| crystal | space group | functional | ΔE<sub>mix</sub> vs. R3m Tl<sub>3</sub>NSe<sub>3</sub> and R3m Tl<sub>3</sub>NS<sub>3</sub> [meV atom⁻¹] |
|---|---|---|---|
| NS<sub>2</sub>SeTl<sub>3</sub> | Cm | LDA | -10.76 |